Simulation summary

Calculations on In2ZnS2Se2 (P1) with PBEsol yield an atomic volume of 24.9 Å3/atom. With PBEsol, we obtain for BaPtZnAl2 intermetallic (I4mm) an atomic volume of 21.1 Å3/atom. Calculations on 312 MAX phase Ti3C2Ge (+0.8% biaxial strain in the (0001) plane) with r2SCAN yield a strain perpendicular to the (0001) plane of -0.432 %. With PBEsol, we obtain for Ti5NbC3N3 (P3m1) an electron-phonon resistivity at 300 K of 19.2 micro-ohm cm. With PBEsol, we obtain for Zr2ZnAl intermetallic (Cmmm) a density of states within about 0.2 eV of the Fermi energy of 0.706 states/eV per atom, a Fermi-surface average of vF of 3.507 10⁵ m/s, a Voigt–Reuss–Hill shear modulus of 47.90 GPa, an aggregate Young's modulus Y (VRH) of 125.5 GPa, a polarization-averaged intraband plasma energy of 4.164 eV and a direction-averaged ρλ of 12.51 10⁻¹⁶ Ω m². With optB88-vdW, we obtain for LiTeF6 (Fm-3m) an atomic volume of 16.4 Å3/atom. With optB88-vdW, we obtain for HfZr2Cu intermetallic (P4/mmm) (-0.8% biaxial strain in the (001) plane) an atomic volume of 19.7 Å3/atom. Calculations on Bi4Se3O4 (Amm2) (-1.2% biaxial strain in the (010) plane) with mBJ yield a calculated Eg (direct) of 1.734 eV. Calculations on Rb2TeCl6 (I4/m) with r2SCAN yield an ε(0) of 8.1. With LDA, we obtain for Sn2ZrS3Se3 (P3m1) (remark: doubtful: it includes the strain energy of another functional's geometry) a ΔHf of -0.79 eV/atom. Calculations on the barium zinc gallium germanide BaZn2GaGe (I-4m2) (on the lattice of BaAu2GaGe) with LDA (VWN) yield a calculated energy band gap of 0.00 eV. With r2SCAN, we obtain for MnRh2Ga intermetallic (Fm-3m) (+1.5% uniaxial strain along [001]) a wavenumber of the lowest-lying optical phonon at the Brillouin zone centre (negative if imaginary) of 179.7 cm-1. Calculations on YSeF (P63mc) with PBEsol yield a ΔHf of -2.79 eV/atom. With HSE06, we obtain for ScNa2PS4 (P2/m) a ΔHf of -1.16 eV/atom. With r2SCAN, we obtain for Ruddlesden-Popper Sr2TiO4 (I4/mmm) (+2.25% shear strain between [001] and [110]) a strain-induced change in total energy of 1.569 meV/atom and a shear stress of 1.635 GPa. Calculations on ordered In0.8Ga0.2P0.8Sb0.2 (Imm2) (at 3 GPa) with TASK yield a calculated energy band gap of 1.22 eV.